Simulation summary

cubic LaTiO₃ (Pm-3m) by PBE → formation enthalpy -3.17 eV per atom
SnGeSi6 (P3m1) by PET-MAD-S 1.6 (machine-learned potential) → formation enthalpy 0.10 eV per atom
LiAlCl₄, isolated sheet by PET-OMAD-S (machine-learned potential) → formation enthalpy -1.67 eV per atom
GeSi₉ (Cm) by PBE (remark: doubtful: it includes the strain energy of another functional's geometry) → formation enthalpy 0.01 eV per atom